DFT results

CaLaPdAu (#216), (110)-oriented surface, film thickness 12.7 Å; GGA-PBEsol (remark: doubtful); N(E) within ~0.2 eV of E_F: 0.736 states/eV per atom